Crystal	Space group	Case	Method	Remark	Result
alpha-GaN	-	P_N–Ca_Ga, total magnetization (μB): 1 for q = 0, 0 for q = -1	HISS	the pair isn't bound at some charges; from an extrapolated curve; such barriers missed their lab check, and real ones can be far lower	classical hole-capture energy barrier from the crossing of the configuration-coordinate curves, initial charge -1 0.40 eV
TiN	Fm-3m, No. 225	brittle cleavage along a (100) sheet of C solutes occupying N lattice sites, areal density of C 2.79 per nm² (1 every 4 planar primitive cells), neutral cell, cut across a 2.12 Å interlayer gap, mixed Ti/N termination on each face	r2SCAN meta-GGA	-	energy per unit area to pull the two half-crystals rigidly apart by 2.2 Å 3.472 J m⁻²; unrelaxed cleavage energy at full separation 3.759 J m⁻²
Ta	Im-3m, No. 229	N interstitial at a ⟨100⟩ edge dislocation, Burgers vector b = ⟨100⟩, ξ = ⟨011⟩, glide on (011), linear defect density of 1 per 9.3 Å	DFT (PBEsol)	the same calculation in r2SCAN missed its lab check	dislocation binding energy E_b (E_b > 0 means attraction) 0.62 eV
reaction Ru(tmm)(CO)3* → Ru(CH2C(CH)CH2)(CO)3* + H* on Ru(10-15) precovered with 8.9 O per nm²	-	1.69 nm² cell, tmm: trimethylenemethane	harmonic transition-state theory on optB88-vdW//rev-vdW-DF2	the same calculation in rev-vdW-DF2 missed its lab check on clean surfaces' barriers; the layer has a lower arrangement that the search missed; the layer rearranges into a higher form than its reference, and a lower one may exist; the search may have missed a lower arrangement of the layer; the barrier may be too low, as DFT didn't follow the whole path; may be too fast, as any rise to the separated fragments isn't counted	common logarithm of the reaction probability per surface collision from the gas phase at 300 °C, layer blocking not included 0.0